Simulation summary

At the r2SCAN meta-GGA level, Va_Li (q = 0) (site 1 of 2) in rhombohedral Li2ZrTeO6 (R3, rhombohedral) (40-atom cell, from the pure elements) shows a defect formation energy of 5.5 eV.

According to r²SCAN+rVV10, Va_Ti (q = 0) (next to 2 C and 4 N) in monoclinic Ti5CN4 (C2/m, monoclinic) (30-atom cell) has a N(E) within ~0.4 eV of E_F of 0.289 states/eV per atom.

According to r²SCAN+D4, monoclinic Zn8S4Se3Te (Pm, monoclinic) has a m_e* of 0.16 m_e.

At the DFT-LDA level, Si substituting for Ga (site 1 of 3) in GaAlN2 (Cm) (1 in 9) shows a theoretical widest band gap in the vicinity of the Fermi level of 3.006 eV and a theoretical energy of the lowest unoccupied state relative to the highest occupied state of 0.000 eV.

At the revPBE level, a (001) surface slab of cadmium(II) oxide (about 7 Å thick) (remark: doubtful) shows a N(E) within ~0.2 eV of E_F of 0.050 states/eV per atom.

According to rev-vdW-DF2, an ultrathin sheet of monoclinic SnPtSe4 (P2/m, monoclinic) (2 layers) has a theoretical energy gap of 0.7 eV.

According to DFT (PBE), Nb_Ta (next to 4 Mo, 5 Ta and 5 W) in tetragonal Ta2W2Mo (I4mm, tetragonal) (under +3% of biaxial strain in the (001) plane, 25% Nb) has a N(E) within ~0.4 eV of E_F of 0.596 states/eV per atom.

According to r2SCAN meta-GGA, antiperovskite Sr3NBi has a volume per atom of 29 Å3/atom.

Experiment gives MgO (Fm-3m) a longitudinal speed of sound of 9.692 km/s, a transverse speed of sound of 6.041 km/s and a Debye temperature of 946 K (limit as T approaches 0 K). At the MACE-MPA-0 (machine-learned potential) level, periclase (magnesia) shows a speed of sound (longitudinal, polycrystalline) of 9.299 km s⁻¹, a S-wave velocity of the polycrystalline material of 5.739 km s⁻¹ and a Debye characteristic temperature from elastic data of 885.6 K.

At the PBE+D3(BJ) level, hexagonal SbVSe4 (P-6m2, hexagonal) shows a cell length a of 3.467 angstrom and a c of 12.82 angstrom.

At the DFT (PBEsol) level, N_i (q = 0) in hexagonal Nb3CN2 (P-6m2, hexagonal) (24-atom cell) shows a largest displacement of a host atom of 0.415 angstrom.

According to RPBE, the tetragonal CoCu2(110) surface (I4/mmm, tetragonal) (8.7 Å film) has a theoretical energy gap of 0.0 eV.

At the DFT (PBE) level, Fe_Ga (site 1 of 4) in rhombohedral ordered GaP0.25As0.75 (R3m, rhombohedral) (under -0.5% of biaxial strain in the (0001) plane ({111} on the underlying cubic axes), 1 in 16) shows a cell length a of 4.001 angstrom, a c of 39.36 angstrom, an average nearest-neighbor distance at the 4-coordinate dopant site of 2.370 angstrom and a relative change in mean atomic volume of -0.190 %.

At the DFT-LDA level, monoclinic ordered In0.75Ga0.25Se (Pm, monoclinic) (remark: doubtful: the gap is so narrow that the bands may be crossed or inverted) shows a theoretical energy gap of 0.1 eV.

At the PW91 level, the wurtzite cuprous chloride(11-20) surface (P63mc, hexagonal) (3.8 Å film) shows a γ_surf of 0.1 J/m^2.

According to r2SCAN meta-GGA, the rhombohedral InScO3(11-20) surface (R3c, rhombohedral) (5.4 Å film) (remark: doubtful: it includes the strain energy of another functional's geometry) has a γ_surf of 1.4 J/m^2.